DFT results

| Compound | Symmetry | System | Method | Result |
|---|---|---|---|---|
| Er3Pt2 | R-3 | (0001) surface | r2SCAN | E_surf 1.13 J/m2 |
| BeInGaTe₄ | I4̄, #82 | - | r²SCAN+rVV10 | V/N 30.1 A^3/atom |